DFT results

r2SCAN+U gives ScAlV₂O₆ (P1) a vibrational free energy F_vib at T = 50 K of 75 meV/atom, a vibrational free energy F_vib at T = 100 K of 74 meV/atom, a vibrational free energy F_vib at T = 200 K of 69 meV/atom, a vibrational free energy F_vib at T = 298 K of 58 meV/atom, a vibrational free energy F_vib at T = 600 K of -13 meV/atom and a vibrational free energy F_vib at T = 1000 K of -160 meV/atom.
r²SCAN predicts that fergusonite TmNbO₄ has a vibrational free energy F_vib at T = 50 K of 68 meV/atom, a vibrational free energy F_vib at T = 100 K of 67 meV/atom, a vibrational free energy F_vib at T = 200 K of 57 meV/atom, a vibrational free energy F_vib at T = 298 K of 41 meV/atom, a vibrational free energy F_vib at T = 600 K of -46 meV/atom and a vibrational free energy F_vib at T = 1000 K of -216 meV/atom.